gold on top of silica by r2SCAN with HSE06 band edges (remark: a learned potential made the glass; doubtful) -> p-type Schottky barrier 4.34 eV
CaSn on top of silica by r2SCAN with HSE06 band edges (remark: a learned potential made the glass; doubtful) -> p-type Schottky barrier 6.09 eV
Sc₃Ir on top of zirconia by r2SCAN with HSE06 band edges (remark: a learned potential made the glass; doubtful) -> p-type Schottky barrier 4.35 eV
Sb3Hf on amorphous HfO2 by r2SCAN with HSE06 band edges (remark: a learned potential made the glass; doubtful) -> p-type Schottky barrier 3.68 eV